Q: What does the Boltzmann equation for a metal (r2SCAN, scaled by Ziman's formula, with PBEsol's spin-orbit correction) give for PaIn [P-6m2, No. 187]?
A: The phonon-limited resistivity at 77 K from the Ziman formula (r2SCAN, including any spin-orbit correction) is 2.12 μΩ cm.

Q: What does isotropic Eliashberg theory in r2SCAN give for Ti3VC4 [Cmmm]?
A: The superconducting critical temperature T_c (isotropic Migdal–Eliashberg, r2SCAN, with any spin–orbit coupling correction) is 2.7 K.